Calculated properties

MnCl2 (space group I-42d) by r²SCAN+U+rVV10 fit to orders, Monte Carlo => antiferromagnetic ordering temperature T_N by total-energy mapping 122 K [experiment: MnCl2 (phase not stated): Néel temperature = 1.96 K (upper of two transitions, AFMI to paramagnetic, heat capacity)]
CaBe2N2 (space group No. 164) by HSE => calculated direct gap Eg^dir 4.25 eV, density 3.16 g cm⁻³, energy above the lowest-energy combination of other phases 89 meV atom⁻¹
RhPd3PtZn5 (space group No. 160) by r²SCAN => average volume per atom 13.8 Å³/atom
La2NiSnTe (space group P63/mmc) by r²SCAN => density 6.76 g cm⁻³, atomization energy per atom 4.80 eV per atom, electronic DOS g(EF) 0.16 per eV per atom
CaFeON (space group No. 5) by r²SCAN => calculated E_gap 1.26 eV
Cu4VCl7 (space group F-43m) by r²SCAN+U => net spin moment 0.17 μ_B/atom
KSr2Nb3O10 (space group Amm2) by r²SCAN => average volume per atom 14.0 Å³/atom
LaBeAl (space group P-6m2) by GGA-PBE => average volume per atom 22.6 Å³/atom